formula  space group  case  theory  remark  result
trimethylsilylated α-cristobalite SiO2(101) with 2.4 OSiMe3 and 2.4 OH per nm²  -  etch step (*O)Si(CH3)3 + HF(g) + H2O(g) → *OH + H2O(g) + SiF(CH3)3(g) (HF breaking the last Si-O back bond, with H2O as the proton's relay), 1.63 nm^2 surface supercell  RPBE//r2SCAN+rVV10  not checked against measurements  coadsorption energy of the two molecules before reaction (negative = bound) -0.49 eV; reaction energy at infinite separation of both reactants and products -1.57 eV; energy of the adsorbed product state with respect to the separated reactants -1.52 eV; total desorption energy of both gaseous products -0.05 eV
wurtzite gallium(III) nitride  P63mc  As interstitial, +3 charge state, 1 × 10²⁰ defects per cm³, excluding scattering by free carriers, isotropic average  PBEsol (partly with r2SCAN force constants) + T-matrix and Boltzmann transport  the same calculation in r2SCAN missed its lab check on dopants that give free carriers; the defect's scattering is probably a little low; rough, as an atom is too loosely held to be harmonic  κ_lat(200 K) 92.1 W/mK; κ_lat(400 K) 58.1 W/mK; κ_lat(600 K) 44.4 W/mK